DFT results

crystal  space group  case  theory  remark  top zone-centre optical mode [cm^-1]
Na2BeGeSe3S  P1, triclinic  +1.5% biaxial strain in the (001) plane, other dimensions held  r2SCAN  without LO-TO splitting  508
Ge4Si3C  P3m1, trigonal  -  HSE12  without LO-TO splitting  655
AlBNP  Pmc2_1, orthorhombic  -  PBEsol  without LO-TO splitting  888
In3Al2As2Sb3  R3m  -  r2SCAN  without LO-TO splitting  342
AgCd2InS4  I-42m, tetragonal  -1.5% biaxial strain in the (001) plane  HSE06  without LO-TO splitting  322
VNO  P21/c  -  PBEsol  without LO-TO splitting  786
Al5P4Sb  R3m  on the lattice of Al5As4Sb  r2SCAN  without LO-TO splitting  431
BiSbV2O8  P2, monoclinic  -  r2SCAN  without LO-TO splitting  902
Ga2Al3O8  C2/m, monoclinic  -  r2SCAN  without LO-TO splitting  785
RbSrCO3F  P-6m2, hexagonal  +2% biaxial strain in the (10-10) plane, other dimensions held  r2SCAN+D3(BJ)-ATM  without LO-TO splitting  1444
InAlS3  Cmc21  -  LDA  without LO-TO splitting  479
AlMo7  P4/mmm, tetragonal  -  EAM (force field)  without LO-TO splitting  302